Formula  Space group  Case  Functional  Remark  Result
Ba2Ag3GaAl4  P-4m2  -  OFR2  -  density of states within about 0.4 eV of the Fermi level 0.555 states/eV per atom
orthorhombic magnesium metastannate  Cmcm, #63  -  DFT-r2SCAN  -  volume 11 Å³/atom
BaAg2Bi2  Cmme  Au substituting for Bi (5-fold site), 1 in 12  mBEEF  doubtful: it includes the strain energy of another functional's geometry  substitution energy 0.4 eV
rhombohedral La2Pd6B  R-3m, #166  (0001) surface, slab thickness = 10.3 Å  DFT-HSE06  -  density of states within about 0.2 eV of the Fermi level 0.265 states/eV per atom
C14 Laves phase ZrRe2  -  -  DFT-PBEsol  -  density of states within about 0.4 eV of the Fermi level 0.939 states/eV per atom
rhombohedral Hf6C5  R-3m, #166  Zr_Hf defect (site 2 of 3), 1-in-18 replacement  HISS  -  density of states within about 0.4 eV of the Fermi level 0.363 states/eV per atom
cubic HfZrZn4  F-43m, #216  -  rev-vdW-DF2  -  density of states within about 0.4 eV of the Fermi level 0.949 states/eV per atom
Sr3CaF8  I4/mmm  neutral F interstitial, 48-atom cell, from the pure elements  DFT-HSE06  doubtful: it includes the strain energy of another functional's geometry  formation energy 1.1 eV
monoclinic gallium orthovanadate  C2/m, #12  (001) surface, slab thickness = 6.2 Å  DFT-r2SCAN  -  electron affinity 4.6 eV
orthorhombic SrCa3Pd4Ag4  Pmm2, #25  -  DFT-r2SCAN  -  formation energy -0.5 eV/atom
trigonal La6RhCo2  P-31m, #162  (10-10) surface, slab thickness = 12.1 Å  r2SCAN+rVV10  -  computed band gap 0.0 eV
orthorhombic KCuS  Pnma, #62  (001) surface, slab thickness = 9.3 Å  PET-OMat-S (machine-learned potential)  -  surface energy 0.4 J/m2
InGa2AlP4  P1  neutral In-on-Al antisite, 48-atom cell, from the pure elements  DFT-r2SCAN  -  formation energy 0.8 eV
tetragonal ScSiGeTaO8  I-4m2, #119  -  DFT-PBEsol  -  mean electron effective mass 1.81 m_e
rhombohedral Hf3VTe8  R-3m, #166  2D sheet, 2L  HSE06+D3(BJ)  doubtful: this k-mesh is coarse for a metal  work function 5.2 eV
trigonal Sc3AsS2  P-3m1, #164  (10-10) surface, slab thickness = 12.9 Å  DFT (LDA)  -  density of states within about 0.2 eV of the Fermi level 0.520 states/eV per atom
trigonal Ba3Cu4P4  P-3m1, #164  Sr_Ba defect (site 2 of 2), 1-in-9 replacement  DFT-HSE06  -  density of states within about 0.4 eV of the Fermi level 0.303 states/eV per atom
tetragonal SrAg2GaSi  I4mm, #107  (100) surface, slab thickness = 6.7 Å  vdW-DF2  -  work function 3.6 eV
monoclinic Y6AsSe5  C2/m, #12  -  r2SCAN+SOC  -  density of states within about 0.4 eV of the Fermi level 0.420 states/eV per atom
Ba3SeO6  R-3  neutral O vacancy, 30-atom cell  DFT-HSE06  -  computed widest gap near the Fermi level 3.310 eV; computed gap between filled and empty levels 3.310 eV
tetragonal In4AlPAs4  I-4m2, #119  Zn_In defect (next to 2 As and 2 P), 1-in-12 replacement  DFT-HSE06  doubtful: it includes the strain energy of another functional's geometry  substitution energy 1.0 eV
beta-niobium hemicarbide  -  -  DFT-r2SCAN  -  density of states within about 0.4 eV of the Fermi level 0.455 states/eV per atom
tetragonal Ta2WAl  P4/mmm, #123  Ge_Al defect, 1-in-8 replacement  DFT-r2SCAN  -  lattice constant a 3.342 Å; lattice constant c 6.000 Å; mean distance from the doped site to its 14 nearest neighbours 2.989 Å; change in volume per atom -0.163 %
tetragonal LaNiBN  P4/nmm, #129  (100) surface, slab thickness = 3.7 Å  DFT-r2SCAN  -  surface energy 1.6 J/m2